First-principles data

When Ta2O5 (space group Cmmm) is calculated with CHGNet 0.3.0 (machine-learned potential) (remark: doubtful), the energy per atom referenced to the Pmm2 structure is -42.85 meV/atom.